{"formula": "BaBC3N3", "sg": "R-3c, #167", "case": "gap: HSE06", "xc": "the Bethe-Salpeter equation (on r2SCAN's bands, from HSE06's gap)", "energy of the lowest optically active exciton (with Eg from HSE06) [eV]": 2.51}
{"formula": "Li3NbS4", "sg": "I-42m", "case": "gap: HSE06", "xc": "the Bethe-Salpeter equation (on r2SCAN's bands, from HSE06's gap)", "energy of the lowest optically active exciton (with Eg from HSE06) [eV]": 2.55}
{"formula": "AgAlCl4", "sg": "I-4", "case": "gap: HSE06", "xc": "the Bethe-Salpeter equation (on r2SCAN's bands, from HSE06's gap)", "energy of the lowest optically active exciton (with Eg from HSE06) [eV]": 3.81}